At the optB88-vdW//rev-vdW-DF2 level, *N2H4 → *NH2NH + *H over Ir(111) (remark: the same calculation in rev-vdW-DF2 missed its lab check) shows an activation barrier from the adsorbed reactant of 0.71 eV and an energy of the transition state relative to the gas-phase reactant of -0.93 eV.
At the RPBE//rev-vdW-DF2 level, the reaction CH2NH2* → CHNH2* + H* on Ru(0001) shows an activation barrier from the adsorbed reactant of 0.34 eV.
According to r²SCAN+rVV10//rev-vdW-DF2, the dissociation of adsorbed CH3CH2C into adsorbed CH3CHC and H on Ni/Si-terminated NiSi(010) (b < a < c setting) (remark: the same calculation in rev-vdW-DF2 missed its lab check) has an activation barrier from the adsorbed reactant of 0.55 eV.
At the RPBE//rev-vdW-DF2 level, the decomposition of the PF adsorbate to F and P adatoms on silicon-terminated NiSi2(111) shows an activation barrier from the adsorbed reactant of 0.46 eV.
According to rev-vdW-DF2, the reaction Ti(cyclo[CCHCHCHCH])(Cp)* → Ti(Cp)* + cyclo[CCHCHCHCH]* on Si-terminated C49-TiSi2(021) (axes a < c < b) (remark: this method missed its lab check; the surface itself rearranges) has an activation barrier from the adsorbed reactant of 1.17 eV.
At the RPBE//rev-vdW-DF2 level, *CH3CHCH2 → *CH3CCH2 + *H on the Al/Rh-terminated RhAl(110) facet shows an activation barrier from the adsorbed reactant of 0.98 eV and an energy of the transition state relative to the gas-phase reactant of 0.78 eV.
At the rev-vdW-DF2 level, the reaction (CH3)2NNH2* → CH3N(CH2)NH2* + H* on Mo(110) precovered with 1.8 CH2CHCHCH2 per nm² (1.12 nm² cell) (remark: this method missed its lab check on clean surfaces' barriers) shows an activation barrier from the adsorbed reactant of 0.35 eV and an energy of the transition state less that on the clean surface, both relative to the gas of 0.26 eV.
According to r²SCAN+rVV10//rev-vdW-DF2, *SiCl3N(CH3)2 → *SiCl2N(CH3)2 + *Cl on the Co/Si-terminated CoSi2(110) facet (remark: the same calculation in rev-vdW-DF2 missed its lab check) has an activation barrier from the adsorbed reactant of 0.36 eV and an energy of the transition state relative to the gas-phase reactant of -0.45 eV.